Compound	System	Theory	Remark	Uncorrected energy cost of creating a vacancy, taking O<sub>2</sub> at 0 K as the reference state [eV]
shorted Hf<sub>0.5</sub>Zr<sub>0.5</sub>O<sub>2</sub>-based FeCAP (Pca21 phase, (001) orientation) with MoSi<sub>2</sub>(001) electrodes terminated by silicon	8 cation planes thick, ordered alloy, tetragonal MoSi2 strained to fit the film, abrupt single-domain model, polarization counted from cubic fluorite, polarized from bottom to top, with one O vacancy in the outermost layer at the top interface, one per 53 Å², neutral cell	spin-polarized r2SCAN+rVV10 on geometries relaxed without spin	not checked against measurements	4.73